First-principles data

According to TM, FeCoMn (No. 62) (-1% uniaxial strain along [010]) has a density of states N(E) averaged over approximately EF ± 0.4 eV of 1.209 states/eV per atom.